DFT results

According to r2SCAN+rVV10, V(110) on SrHfO3(001) (orthorhombic perovskite structure) has an interface spacing of 1.39 Å. According to r2SCAN with HSE06 band edges, the Hf3Sn–a-ZrO2 interface (remark: a learned potential made the glass; doubtful) has a ΦBp of 4.19 eV. At the r2SCAN level, W2Mn3Si (P6_3/mmc) shows a formation enthalpy of -0.1 eV per atom. At the r2SCAN+rVV10 level, the WSeS/WS2 vdW heterojunction shows an interlayer binding energy per unit area of 17.8 meV/Å^2, an interlayer separation of 3.41 Å and an interface dipole of 0.00763 eV. According to r2SCAN+rVV10, a Pt2Si(101)/La2Si2O7(001) stack (remark: this method failed a lab check: work of separation) has an ideal work of separation of 0.823 J m-2. At the r2SCAN+rVV10 level, a RuSb2(010)/AgAlSe2(101) stack shows an ideal work of separation of 0.648 J m-2, a shortest interatomic distance across the interface of 2.59 Å and an interface dipole of -0.0939 eV. According to r2SCAN+rVV10, R-3m GeSb2Te4(0001) on P-3m1 SrMg2Bi2(0001) has an ideal work of separation of 0.424 J m-2, a shortest interatomic distance across the interface of 3.02 Å and an interface dipole of 0.143 eV. According to r2SCAN+rVV10 with HSE06 band edges, R-3m Bi4Se3(0001) on P21 HfZrO4(001) [ferroelectric hafnia (100)] (remark: this method failed a lab check: a barrier's change between two metals on one substrate) has a ΦBn of 1.60 eV and a ΦBp of 4.12 eV. According to r2SCAN+rVV10 with HSE06 band edges, the NbN(100)/single-layer MoTe2 contact (remark: this method failed a lab check: a barrier's change between two contacts, against spectra) has a ΦBn of 0.266 eV and a ΦBp of 1.11 eV. At the r2SCAN+rVV10 with HSE06 band edges level, a film of CuAl2(101) on RbF(100) (remark: this method failed a lab check: a barrier's change between two metals on one substrate) shows a ΦBn of 1.40 eV and a ΦBp of 6.34 eV. According to r2SCAN+rVV10, a ZnGa2Se4(001)/SrO(100) stack, lattice match 2 has an ideal work of separation of 1.10 J m-2, a shortest interatomic distance across the interface of 1.79 Å and an interface dipole of 2.83 eV. At the r2SCAN+rVV10 with HSE06 band edges level, a film of NiAl(110) on GaTe(20-1) (remark: this method failed a lab check: a barrier's change between two metals on one substrate) shows a ΦBn of 0.763 eV and a ΦBp of 0.887 eV. At the r2SCAN+rVV10 level, Sr3Si2As4 (C2/c) shows a magnetization M of 0.0 μB/atom. At the r2SCAN+rVV10 level, a TiSi2(001) (Fddd)/TaSi2(0001) stack shows an ideal work of separation of 5.02 J m-2, a shortest interatomic distance across the interface of 2.52 Å and a contact potential difference V_CPD of -0.610 eV. According to r2SCAN+rVV10 with HSE06 band edges, Ca3GeO(100) with a MgV2O6(001) overlayer has a valence-band offset (MgV2O6 minus Ca3GeO) of -3.83 eV and a conduction-band offset (MgV2O6 minus Ca3GeO) of -0.462 eV. According to r2SCAN+rVV10 with HSE06 band edges, I-43m Ca4Al6O13(100) on F-43m InAs(100) has a valence-band offset (Ca4Al6O13 minus InAs) of -2.21 eV and a conduction-band offset (Ca4Al6O13 minus InAs) of 3.09 eV. According to r2SCAN+rVV10 with HSE06 band edges, Ge(100) with an As2Te3(100) overlayer has a valence-band offset (As2Te3 minus Ge) of -0.505 eV and a conduction-band offset (As2Te3 minus Ge) of -0.511 eV. At the r2SCAN+rVV10 with HSE06 band edges level, F-43m GaP(110) on Pn-3m SiC2N4(110) shows a valence-band offset (GaP minus SiC2N4) of 1.78 eV and a conduction-band offset (GaP minus SiC2N4) of -1.57 eV. At the r2SCAN+rVV10 level, a hexagonal MoS2(0001)/BaO2(001) stack shows an ideal work of separation of 0.408 J m-2, a shortest interatomic distance across the interface of 2.98 Å and an interface dipole of 0.298 eV. According to r2SCAN+rVV10, a Na(110)/Si2N2O(010) stack, lattice match 3 (remark: this method failed a lab check: work of separation) has an ideal work of separation of 1.51 J m-2. At the r2SCAN+rVV10 level, a BaAgSb(0001)/GaAs(111)A stack, lattice match 2 shows an ideal work of separation of 0.872 J m-2, a shortest interatomic distance across the interface of 2.63 Å and an interface dipole of -3.02 eV. According to r2SCAN+rVV10, a Mn2Au(001)/CdZnTe2(100) [zincblende (110)] stack has a shortest interatomic distance across the interface of 2.52 Å and an interface dipole of -0.174 eV. At the r2SCAN+rVV10 level, P-1 Nb2Se9(010) on P63cm GdInO3(11-20) shows an ideal work of separation of 0.624 J m-2, a shortest interatomic distance across the interface of 1.86 Å and an interface dipole of 0.770 eV. According to r2SCAN+rVV10, a NbTe2(10-1)/Y3TaO7(010) stack, lattice match 2 (remark: this method failed a lab check: work of separation) has an ideal work of separation of 0.539 J m-2.